crystal & symmetry & functional & result \\
\hline
LaNiGa2 & Cmcm & r2SCAN+rVV10 & formation energy from the elements -0.67 eV/atom \\
K2Ni2(SeO3)3 & R3m, No. 160 & DFT-r2SCAN & net spin moment 0.00 μB/atom \\
K3TaS4 & I-43m, No. 217 & DFT-r2SCAN & formation energy from the elements -1.46 eV/atom \\
lithium orthoantimonate (Li3SbO4) & C2/m, No. 12 & DFT-r2SCAN & net spin moment 0.00 μB/atom \\
RbAgF2 & I4/mcm & DFT-r2SCAN & net spin moment 0.00 μB/atom \\
CuB4S2 & F23, No. 196 & r2SCANh & formation energy from the elements -0.40 eV/atom \\
ScNb3B8 & P6/mmm & DFT-r2SCAN & net spin moment 0.00 μB/atom \\
CaFe2N3 & Cmc2_1, No. 36 & DFT-r2SCAN & largest local moment 2.83 μB; saturation magnetisation μ_0M_s 0.00 T; absolute DOS spin polarization at E_F 0.0 %; energy of the lowest non-ferromagnetic order relative to the ferromagnetic state -329 meV per magnetic atom \\
Ti4CoBi2 & I4/mcm, No. 140 & DFT-r2SCAN & volume per atom 19.3 A^3/atom \\
Cs3AuSn4 & Imm2, No. 44 & DFT-r2SCAN & net spin moment 0.00 μB/atom \\
KRh4O8 & I4/m, No. 87 & DFT-PBE & formation energy from the elements -0.94 eV/atom \\
CsCoCl3 & P63/mmc & r2SCAN+U & theoretical density 3.58 g/cm3; formation energy with respect to competing phases -26 meV per atom \\
CsSrSb & P4/nmm, No. 129 & DFT-HSE06 & calculated smallest direct gap 1.99 eV \\
FeV2SbO8 & Cmmm, No. 65 & r2SCAN+U & energy of the lowest non-ferromagnetic order relative to the ferromagnetic state -34 meV per magnetic atom \\
cubic perovskite cesium cadmium fluoride & Pm-3m, No. 221 & PBE0 & net spin moment 0.00 μB/atom \\
Li4AgCrCl8 & Cmmm & r2SCAN+U & formation energy from the elements -1.66 eV/atom \\